Calculated properties

Li single atom on a free-standing 1H-MoS2 monolayer with a single O-for-S substitution in the top S layer, adsorbed from below by r2SCAN+rVV10 (remark: the spin state depends on the k-mesh) => μ_Li (Hirshfeld) 0.00 μ_B, net spin moment 1 μ_B
cubic scandium trialuminide (Al3Sc) (space group #221), freestanding 0.24 nm (111) film, 1-atomic-layer slab, [1-21] transport direction, 300 K by r²SCAN (remark: not checked against measurements) => G_ball/W 2.43 G₀/nm, ballistic conductance normalised to cross-sectional area 0.799 ×10¹⁵ S/m², ratio of ballistic conductance per cross-sectional area to that of the bulk 1.42, conductivity ratio σ/σ_bulk assuming equal, constant relaxation times 0.929
amorphous 1:1:2 indium-gallium-zinc oxide, Ga atom (bonded to 4 O; 2.34 Å from the defect) at interstitial H (charge +1; as a hydroxyl; nearest metals Ga at 2.3 Å, Zn at 2.4 Å, Ga at 2.7 Å, Zn at 2.9 Å and Ga at 3.6 Å) by r²SCAN (remark: not checked against measurements; a learned potential made the glass; without the cell's charged background, about 0.2 eV higher per unit of positive charge; with the core hole its sign may differ) => initial-state chemical shift of the Ga 1s binding energy from its mean in the defect-free film 0.26 eV, initial-state gallium 1s core-electron binding energy minus that of the same atom without the defect 0.23 eV
clean (10-10) surface of GaN, reaction SiMe3(NMe2) → SiMe3* + NMe2* (dissociative adsorption), surface cell area 0.99 nm² by RPBE//r2SCAN+rVV10 (remark: r2SCAN+rVV10 missed its lab check on barriers) => activation energy from the adsorbed state 0.67 eV, transition-state energy relative to the separated reactants 0.59 eV, energy barrier of the reverse step 0.73 eV